Calculated properties

formula; system; method; remark; result
CH4* → CH3* + H* on the Si-terminated CoSi2(111) surface; -; harmonic transition-state theory on rev-vdW-DF2; "this method missed its lab check on barriers; the barrier may be too low, as DFT didn't follow the whole path"; "lg(k_fwd/s⁻¹) at 200 °C -2.9; lg(k_fwd/s⁻¹) at 300 °C -0.8; lg(k_fwd/s⁻¹) at 400 °C 0.7; log10(k_rev/s⁻¹) at 300 °C, per site at unit coverages 0.8; reactive sticking coefficient at 300 °C (log10) -11.9"
a 2-atom Ru cluster on bare InP(110); lowest form found, including any reaction with the surface; GGA-PBEsol; "the same calculation in r2SCAN+rVV10 missed its lab check; may include a change of the surface itself; an atom lies within the surface; it reacts with the surface, and a lower structure may well be missing"; "excess energy per atom relative to the bulk metal 1.23 eV; per-atom atomization energy of the supported cluster, to free atoms and the bare surface 6.53 eV"
chlorine at the symmetric [1-10] tilt boundary Σ3 (112) of fcc iridium; 1.38 solutes per nm² of boundary; GGA-PBEsol; the same calculation in r2SCAN missed its lab check; solute segregation energy from its most stable site in bulk Ir to the most favourable segregation site (negative for exothermic segregation) -1.61 eV
uncovered (111) face of rhodium; Mg atom (bonded to 6 C, and to 3 Rh of the surface) of intact adsorbed MgCp2, surface concentration Γ = 1.01 nm⁻²; r²SCAN+rVV10; "partly dissociated, with a bond stretched by over 18%; at best metastable, as a reacted form is lower"; "d_min(Mg–C) 2.38 Å; largest bond length d(Mg–C) 2.48 Å; shortest Mg–Rh_surf bond distance 2.61 Å; longest Mg–Rh bond length to the surface 2.73 Å; height above the topmost non-hydrogen atom of the adsorbate-free surface 2.2 Å"